DFT results

rhombohedral barium metatitanate, As$_\text{i}$ by DD-RSH-CAM (remark: a lower state may be missing; this method missed its lab check) -> charge-state transition level (+3/+1) referenced to the VBM 3.82 eV, charge-state transition level (+3/+1) under the CBM 1.48 eV, charge-state transition level (+1/-1) referenced to the VBM 4.03 eV, charge-state transition level (+1/-1) under the CBM 1.27 eV
EtCp adsorbed on Si-terminated IrSi(011) (axes b < a < c) by rev-vdW-DF2 (remark: this method missed its lab check) -> energy of formation from CH$_{4}$(g) and H$_{2}$(g) 5.79 eV
NH$_{3}$-induced Si–H bond breaking in the silicon model cluster SiH(SiH$_{3}$)$_{2}$–H in water, 3 further explicit waters, etchant at 1 mol/L, direct path with no adduct by PBE0-D3(BJ)/SMD//B3LYP-D4 (remark: this method missed its lab check; no saddle was found, so a constrained structure stands in for it) -> G(TS1) − G(separated reactants) for Si-N formation and Si-H cleavage at 25 °C 155.5 kJ mol⁻¹
the gas-phase abstraction Al(CH3)2Cl + CH3 → Al(CH2)(CH3)Cl + CH4 by PW6B95-D3(BJ)//ωB97X-D3(BJ) -> enthalpy change from reactants to products at 298 K -26.9 kJ mol⁻¹
bare Al(111), surface Al atom (bonded to 8 Al, and to O of the adsorbate; 0.3 Å above the adsorbate-free surface's top heavy atom) beside intact adsorbed acetylacetone (enol), coverage 0.91 per nm² by r2SCAN+rVV10 -> minimum bond distance r$_{min}$(Al–Al) 2.78 angstrom, longest Al–Al bond length 3.01 angstrom, Al–O bond length to the adsorbate 1.81 angstrom
hexagonal lanthanum sesquioxide, Mo$_\text{i}$ by DFT-HSE06 -> distance between Mo and its nearest neighbor O in the +6 charge state 1.90 angstrom, distance between Mo and its nearest neighbor O in the +4 charge state 2.07 angstrom, distance between Mo and its nearest neighbor O in the +3 charge state 2.14 angstrom, distance between Mo and its nearest neighbor O in the +2 charge state 2.24 angstrom, distance between Mo and its nearest neighbor O in the +1 charge state 2.26 angstrom, distance between Mo and its nearest neighbor O in the 0 charge state 2.29 angstrom
the reaction Zn(acac)* → Zn* + acac* on Rh(111), acac: acetylacetonate by r2SCAN+rVV10//rev-vdW-DF2 (remark: the same calculation in rev-vdW-DF2 missed its lab check; the slab's lower magnetic state isn't used) -> E$_{a}$ from the adsorbed reactant 0.49 eV
WH + O⁻ channel of DEA to gaseous W(O)H by ωB97M-V//ωB97X-D3(BJ) (remark: not checked against measurements) -> thermochemical threshold at 0 K 5.63 eV
a-Al$_{2}$O$_{3}$ (7.2 OH/nm²), reaction O-H* + MoCp2H2 → O-MoH2(C5H5)* + CpH (MoCp2H2 = bis(cyclopentadienyl)dihydridomolybdenum) at a full inhibitor layer of (dimethylamino)trimethylsilane (bound by SiMe3(NMe2) + H* → SiC3H9* + C2H7N; 2.7 per nm²), less one molecule per cell,, 1.11 nm² cell, gas at 10 Pa by transition-state theory on ωB97M-V//r2SCAN+rVV10 (remark: not checked against measurements; one patch of a glass that a learned potential made; the slab has a lower form; with estimated vibrations) -> log10 of the net rate per site in s⁻¹ at 150 °C, for this reaction in the absence of competing ones -20.1, log10 of the net rate per site in s⁻¹ at 250 °C, for this reaction in the absence of competing ones -16.4, log10 of the net rate per site in s⁻¹ at 350 °C, for this reaction in the absence of competing ones -13.9
reaction CH$_{3}$OH* + Cl* → CH$_{3}$O* + HCl* on Ir(111) precovered with 7.8 Cl per nm², 1.03 nm² cell by RPBE//rev-vdW-DF2 (remark: the layer rearranges into a higher form than its reference, and a lower one may exist; the barrier may be too high, as the path starts above the reactants' lowest state; the search may have missed a lower arrangement of the layer) -> ΔE‡ from the separately adsorbed reactants 1.04 eV, reverse activation barrier from the separately adsorbed products 0.53 eV
gas-phase dissociative electron attachment e⁻ + AlCl2(SMe) → AlCl(SMe)⁻ + Cl by B2GP-PLYP-D3(BJ)//ωB97X-D3(BJ) (remark: not checked against measurements) -> thermochemical threshold at 0 K 2.93 eV
amorphous In-Ga-Zn-O (In:Ga:Zn = 5:1:6), In atom (bonded to 5 O at 2.09 to 2.31 Å), defect-free, quenched sample 2 by HSE06 on r2SCAN geometries (remark: such values missed their lab check, which had only other elements; a learned potential made the glass) -> ¹¹⁵In C_Q 354 MHz
Cu(100) + 11.8 O/nm² (adsorbed on the bare surface), reaction O(g) → O(surface), 1.01 nm² cell by RPBE//r2SCAN+rVV10 (remark: r2SCAN+rVV10 missed its lab check; a rebuilt layer, which a real surface needn't reach) -> average reaction energy from zero to this coverage -3.94 eV
gas-phase ligand exchange NbH3Cp2 + Al(CH3)3 → NbH2(CH3)Cp2 + AlH(CH3)2 by ωB97X-D3(BJ) -> entropy of reaction at 298 K and 1 bar -4.8 J/(mol K), zero-point energy correction to the reaction enthalpy 2.8 kJ mol⁻¹
amorphous In-Ga-Zn-O (In:Ga:Zn = 5:1:3), Zn atom (bonded to 4 O; 2.47 Å from the defect) at an O vacancy holding one H (charge +1; as H on metal; the missing O was bonded to 2 In and 2 Zn; nearest metals Zn at 1.7 Å, In at 2.5 Å, In at 2.7 Å, Zn at 2.8 Å and Ga at 3.1 Å) by HSE06 on r2SCAN geometries (remark: such values missed their lab check; a learned potential made the glass; includes a lasting rearrangement of the glass) -> ⁶⁷Zn NQCC (C_Q) 24.1 MHz
layered hexagonal (held flat) ZnO with Mg on 16.7% of the cation sites, clamped to the wurtzite phase's (0001) plane at -1% biaxial strain, one quasi-random Zn40Mg8O48 cell by DFT (LDA) (remark: not checked against measurements) -> film energy relative to the wurtzite-type film 296.2 meV per formula unit
SiBCN glass (H atomic fraction 8%, model stoichiometry Si$_{28}$B$_{24}$N$_{54}$C$_{8}$H$_{10}$), reaction B-N + HF → B-F + H-N of one molecule with one B-N bond, at one 1.51 Å bond picked as typical, with the attacked B bonded to 2 N and 1 C, and the leaving N to 1 B and 2 Si at angles of 124° and 140° to the bond by r2SCAN+rVV10 (remark: not checked against measurements; the glass is a bond-switching model; this glass's gap and easiest reactions may be those of defects) -> ΔE(free molecule + empty glass → pre-reaction complex) 0.24 eV
Σ5 (310)[001] symmetrical tilt grain boundary of CsCl-type NiAl with interstitial carbon, 1.29 solute atoms per nm² by DFT-r2SCAN -> minimum C–Ni separation 2.05 angstrom, minimum C–Al separation 2.21 angstrom, GB expansion along the plane normal, referenced to the clean GB 0.04 angstrom
second transition state in the aqueous cleavage of the Si-O bond of Si(OH)3-OCH3 (a cluster model of deposited SiO2) by F⁻, 3 further explicit waters, etchant at 1 mol/L, associative path; at this point: Si-O breaks and 2 H transfers by ωB97M-V/SMD//B3LYP-D4 -> Si(central)–O(leaving) Wiberg index 0.27, IAO net charge q(Si) of the central atom 1.92 e, IAO partial charge of the leaving oxygen atom -0.63 e
Hf(NMe2)4 adsorbed on bare cubic TaN(100), distorted, coverage 0.65 per nm², intact by vdW-DF2 (remark: may include a relaxation of the slab itself; the thin slab distorts; the surface is metastable, as it has a lower form) -> minimum Hf-N distance between adsorbate Hf and surface N 2.09 angstrom
cubic columbium in Im$\bar{3}$m, No. 229, suspended (111)-oriented film, 0.48 nm in thickness,, 5 atomic layers, 300 K, current along [10-1] by PBEsol on rescaled r2SCAN geometries (remark: not checked against measurements) -> width-normalised ballistic conductance for a chemical potential shift of -0.2 eV 4.17 G₀/nm, width-normalised ballistic conductance for a chemical potential shift of -0.1 eV 3.98 G₀/nm, width-normalised ballistic conductance for a chemical potential shift of +0.1 eV 4.15 G₀/nm, width-normalised ballistic conductance for a chemical potential shift of +0.2 eV 4.50 G₀/nm
CH* ⟶ C* + H* on NbSi$_{2}$(10$\bar{1}$2) with Si termination by harmonic transition-state theory on rev-vdW-DF2 (remark: this method missed its lab check on barriers) -> log₁₀ of the forward rate constant k$_{f}$ (s⁻¹) at 200 °C -1.7, log₁₀ of the forward rate constant k$_{f}$ (s⁻¹) at 300 °C 0.9, log₁₀ of the forward rate constant k$_{f}$ (s⁻¹) at 400 °C 2.7, log10(k$_{rev}$/s⁻¹) at 300 °C, per site at unit coverages 5.0
unsupported 8-cation-layer (101) slab cleaved from ferroelectric o-HfO$_{2}$ (Pca21), polar axis c, at -1.5% biaxial strain, with 1 × (OH⁻ added on the positive face and H⁺ added on the negative face) per 35 Å² cell by r2SCAN+rVV10 (remark: not checked against measurements) -> separation of cation layers 7 and 8 (layer 1 at the face with positive polarization charge) 1.653 angstrom
Si(111) with one H bonded to every outermost Si atom, etch step (*Si)SiF3 + HF(g) + NH3(g) → *SiH + NH3(g) + SiF4(g) (HF breaking the last Si-Si back bond, with NH3 as the proton's relay; once the site has reacted with 2 HF), 1.15 nm² cell by r2SCAN+rVV10 (remark: this method missed its lab check on barriers) -> activation barrier relative to the adsorbed state 0.38 eV, relative energy of the transition state, with the separated reactants as zero -0.57 eV, reverse activation barrier relative to the adsorbed products 1.59 eV, maximum energy climb along the path through desorption, from any state to a later one 0.43 eV